HSE06 hybrid DFT gives F_i in indium gallium zinc oxide InGaZnO4 (P2/m, no. 10) (no cation disorder, lowest-energy defect geometry at each charge) (remark: not checked against measurements) an acceptor ionization energy (0/-) of 0.95 eV, a pressure coefficient of the (0/-1) transition level relative to the valence band maximum of -26 meV/GPa and a rate of change with pressure of EC − ET for the (0/-1) level of 49 meV/GPa.
r2SCAN+rVV10//rev-vdW-DF2 predicts that the reaction Mo(CH2CHCHCH2)3* → Mo(CH2CHCHCH2)2* + CH2CHCHCH2* on Mo(110) (remark: the same calculation in rev-vdW-DF2 missed its lab check; the barrier may be far too high, as the path may not begin at the reactant's lowest pose; no saddle, as the path falls straight to the products) has a barrier along the proposed path, relative to the adsorbed reactant of 0.96 eV and a top of the proposed energy profile, with the gas-phase reactant as the zero of energy of -5.97 eV.
rev-vdW-DF2//r2SCAN+rVV10 predicts that F2 adsorbate on a dried a-SiO2 slab with strained, exposed Si and 1.4 free OH groups/nm² (adsorbed as the whole molecule, 0.69 per square nanometre) (remark: the same calculation in r2SCAN+rVV10 missed its lab check; one small patch, and a learned potential made the glass; the surface is metastable, as it has a lower form; at best metastable, as a reacted form is lower in r2SCAN+rVV10) has an adsorption energy (negative if bound) of -0.21 eV.
HSE06-D3(BJ)//r2SCAN+rVV10 gives the etch step (*Si)3Si(NH2) + HF(g) → (*Si)2SiF(NH2) + *SiH (HF breaking the Si-Si back bond) on Si(111) surface with each topmost Si atom bonded to one H atom (1.15 nm² surface cell) (remark: not checked against measurements) an energy change on adsorption of the intact reactant (negative if bound) of -0.52 eV and a reaction energy ΔEr (product relative to isolated reactants) of -0.21 eV.
HSE06 (partly with r2SCAN force constants) + T-matrix and Boltzmann transport gives As_i in β-Si3N4 (orientation-averaged, 1E20 defects/cm3, defect charge +2 e, 1 unpaired e⁻, free-carrier scattering not included) (remark: the same calculation in r2SCAN missed its lab check on dopants that give free carriers; the defect's scattering is probably a little low; leaves out scattering by the defect's spin or reorientation; this method makes the pure crystal's conductivity far too high; rough, as an atom is too loosely held to be harmonic) a lattice thermal conductivity at room temperature with defect scattering from force-constant changes only (defect mass neglected) of 120 W/(m K).
r2SCAN meta-GGA predicts that the Σ5 (310)[001] symmetric tilt coincidence-site-lattice boundary in CsCl-type RuAl with Ru occupying the Al site (1 antisite/0.84 nm²) (remark: not checked against measurements) has a segregation energy at the most stable site, relative to a substitutional site in bulk RuAl (negative = favorable segregation) of -0.43 eV.
r2SCAN-D4//ωB97X-D3(BJ) gives bond scission in a free Ta(NH2)4 molecule to form Ta(NH2)3 and NH2 (remark: not checked against measurements) a bond strength (BDE, 0 K) of 3.93 eV.
r2SCAN+rVV10 predicts that the reaction Ru(tmm)(CO)3 → C7H5O3Ru* + H* (by C-H scission; Ru(tmm)(CO)3 = tricarbonyl(trimethylenemethane)ruthenium) at a full inhibitor layer of hexanethiol (bound by HexSH → C6H13S* + ½ H2; 5.7 per nm²), less one molecule per cell, on bare Ru(0001) (1.57 nm² cell) has a q_Bader of the reacting Ru atom at the transition state of 0.12 e, a q_Bader of the reacting C atom at the transition state of -0.36 e and a q_Bader of the reacting H atom at the transition state of -0.04 e.
r2SCAN-D4//rev-vdW-DF2 predicts that solid Mn(CO)5I (molecular crystal, space group Cmcm, 2 formula units per primitive cell) (remark: the same calculation in rev-vdW-DF2 missed its lab check on differences between like compounds) has a static sublimation energy without vibrational contributions of 73.4 kJ/mol, a Δ_subH at 298 K of 68.6 kJ/mol and a DFT-D4 dispersion term in the electronic sublimation energy of 43.6 kJ/mol.
HSE06 + Boltzmann transport with a constant mean free path gives the lanthanum iodide LaI (P63/mmc, no. 194) (DFT-r2SCAN optimised crystal structure) (remark: the same calculation in r2SCAN missed its lab check; the structure isn't fully relaxed; without dispersion, so weakly bound layers or chains may lie too far apart; so anisotropic that a polycrystal's value can lie far from the mean) a single-band carrier concentration at 295 K from the absolute value of the mean RH of 0.570 ×10²² cm⁻³ and a ratio of Hall mobility to mean free path (in nm) at 295 K of 2.55 cm²/(V s).
r2SCAN+rVV10 predicts that polar orthorhombic (Pca21) HfO2 ((011) film at +1% biaxial strain, uniform polarization reversal with oxygen crossing the cation planes, through Pbcm) has a volume per cation site at the transition state of 32.54 Å3 and a computed band gap (at the transition state) of 4.94 eV.
r2SCAN+rVV10 predicts that Pd cluster with 2 atoms on W(110) (minimum-energy configuration found, non-reacted with the surface) (remark: this method missed its lab check) has a −E_form per atom of the adsorbed cluster, relative to isolated adatoms (positive = stable) of 0.05 eV, a ΔE for detaching one adatom to infinite separation on the surface of 0.09 eV and an Eb = (E_slab + n E_atom − E_cluster/slab)/n of 5.08 eV.